First-principles data

At the HSE06@PBE level, SiSbAsO₇ in P6₃, hexagonal (under an applied pressure of 20 GPa) shows a theoretical bandgap energy of 4.0 eV.
At the PET-OMAD-S (machine-learned potential) level, CsGeI2Br in Pmmm (+2% biaxial strain in the (001) plane) (remark: without LO-TO splitting) shows a top zone-centre optical mode of 136 cm^-1.
According to DFT (PBE), RuCoNiSi₆ in P3m1, trigonal (-2% uniaxial strain parallel to [1-100]) has a N(E) within ~0.2 eV of EF of 0.356 states/eV per atom.
According to DFT-LDA, Ca2BiTaO6 in P4/mmm (remark: without LO-TO splitting) has a top zone-centre optical mode of 831 cm^-1.
At the MACE-MPA-0 (machine-learned potential) level, CdZnSnGeO₆ in R3, rhombohedral shows an average volume per atom of 12 Å³ per atom.
According to DFT (PBEsol), a 2D sheet of RbI has a theoretical bandgap energy of 4.0 eV.
According to PET-OMAD-S (machine-learned potential), tetragonal WSi₂ (-1.2% uniaxial strain parallel to [110]) has a lowest zone-center optical phonon frequency (negative if imaginary) of 253.1 cm^-1.
According to SevenNet-l3i5 (machine-learned potential), ZnCuO₂ in P4/mmm, tetragonal has a single-crystal elastic constant C11 of 343.4 GPa, a single-crystal elastic constant C12 of 221.5 GPa, a single-crystal elastic constant C13 of 26.83 GPa, a single-crystal elastic constant C33 of 202.8 GPa and a single-crystal elastic constant C44 of -18.77 GPa.